SnF4(NH3) → SnF4 + NH3 (gas phase) was studied in B2GP-PLYP-D3(BJ)//ωB97X-D3(BJ) (remark: not checked against measurements), where its ΔE_diss(0 K) equals 1.18 eV.

Within CCSD(T)//ωB97X-D3(BJ), F atom loss from gaseous GaF2(NH2) to form GaF(NH2) (remark: not checked against measurements) is found to have a ΔE_diss(0 K) of 5.51 eV.

Within PBE0-D3(BJ)//ωB97X-D3(BJ), the gas-phase dissociation Mo(allyl)(CO)2 → Mo(CO)2 + allyl (remark: not checked against measurements; a ground state's spin is unsure) is found to have a ΔE_diss(0 K) of 2.92 eV.

Within CCSD(T)//ωB97X-D3(BJ), the gas-phase dissociation SeS → Se + S (remark: not checked against measurements) is found to have a ΔE_diss(0 K) of 3.68 eV.

the gas-phase dissociation nPrNH2 → nPr + NH2 (parent molecule: propylamine) was studied in B2GP-PLYP-D3(BJ)//ωB97X-D3(BJ) (remark: not checked against measurements), where its ΔE_diss(0 K) equals 3.49 eV.

the gas-phase dissociation nPrCHO → CH2CHO + C2H5 (parent molecule: butanal) was studied in B2GP-PLYP-D3(BJ)//ωB97X-D3(BJ) (remark: not checked against measurements), where its ΔE_diss(0 K) equals 3.41 eV.

Within r2SCAN-D4//ωB97X-D3(BJ), Cl atom loss from gaseous CH3Cl to form CH3 (remark: not checked against measurements) is found to have a ΔE_diss(0 K) of 3.39 eV.

the C + S dissociation channel of the isolated CS molecule was studied in r2SCAN-D4//ωB97X-D3(BJ) (remark: not checked against measurements), where its ΔE_diss(0 K) equals 7.22 eV.

Within ωB97M-V//ωB97X-D3(BJ), Cl atom loss from gaseous ZrClBr2 to form ZrBr2 (remark: not checked against measurements) is found to have a ΔE_diss(0 K) of 5.24 eV.

the gas-phase dissociation Cu(dmap) → Cu + dmap (dmap: 1-dimethylamino-2-propoxo) was studied in r2SCAN-D4//ωB97X-D3(BJ) (remark: not checked against measurements), where its ΔE_diss(0 K) equals 2.89 eV.

Within CCSD(T)//ωB97X-D3(BJ), the gas-phase dissociation ZrF2(NMe2) → ZrF(NMe2) + F (remark: not checked against measurements; a ground state's spin is unsure) is found to have a ΔE_diss(0 K) of 7.08 eV.

the gas-phase dissociation HfMeF3 → HfMeF2 + F was studied in B2GP-PLYP-D3(BJ)//ωB97X-D3(BJ) (remark: not checked against measurements), where its ΔE_diss(0 K) equals 7.12 eV.

the gas-phase dissociation Al(tBu)2 → Al(tBu) + tBu was studied in B2GP-PLYP-D3(BJ)//ωB97X-D3(BJ) (remark: not checked against measurements), where its ΔE_diss(0 K) equals 1.33 eV.

Cl atom loss from gaseous MgCl(NH2) to form Mg(NH2) was studied in CCSD(T)//ωB97X-D3(BJ) (remark: not checked against measurements), where its ΔE_diss(0 K) equals 4.86 eV.

Within ωB97M-V//ωB97X-D3(BJ), Br atom loss from gaseous C2F5Br to form C2F5 (parent molecule: bromopentafluoroethane) (remark: not checked against measurements) is found to have a ΔE_diss(0 K) of 2.89 eV.

Within r2SCAN-D4//ωB97X-D3(BJ), the unimolecular gas-phase decomposition of Sn(OAc) to Sn + OAc (remark: not checked against measurements; an atom's spin-orbit lowering may be too small) is found to have a ΔE_diss(0 K) of 3.84 eV.

Cl atom loss from gaseous SiClBr2 to form SiBr2 was studied in ωB97M-V//ωB97X-D3(BJ) (remark: not checked against measurements), where its ΔE_diss(0 K) equals 2.75 eV.

Within B2GP-PLYP-D3(BJ)//ωB97X-D3(BJ), the gas-phase dissociation Si(NMe2)3(OEt) → Si(NMe2)2(OEt) + NMe2 (remark: not checked against measurements) is found to have a ΔE_diss(0 K) of 4.27 eV.

the gas-phase dissociation nPr → C3H6 + H (parent molecule: propyl radical) was studied in r2SCAN-D4//ωB97X-D3(BJ) (remark: not checked against measurements), where its ΔE_diss(0 K) equals 1.59 eV.

Ta(GeH3)Cl4 → TaCl4 + GeH3 (gas phase) was studied in PBE0-D3(BJ)//ωB97X-D3(BJ) (remark: not checked against measurements), where its ΔE_diss(0 K) equals 1.81 eV.

Within CCSD(T)//ωB97X-D3(BJ), the gas-phase dissociation tBuCOOH → tBu + HOCO (parent molecule: pivalic acid) (remark: not checked against measurements) is found to have a ΔE_diss(0 K) of 3.91 eV.

Within CCSD(T)//ωB97X-D3(BJ), the gas-phase dissociation NbF2 → NbF + F (remark: not checked against measurements) is found to have a ΔE_diss(0 K) of 6.72 eV.

Within ωB97M-V//ωB97X-D3(BJ), Cl atom loss from gaseous TiCl3(NH2) to form TiCl2(NH2) (remark: not checked against measurements) is found to have a ΔE_diss(0 K) of 3.80 eV.

Within CCSD(T)//ωB97X-D3(BJ), the gas-phase dissociation SnH2(OMe) → SnH2 + OCH3 (remark: not checked against measurements) is found to have a ΔE_diss(0 K) of 2.20 eV.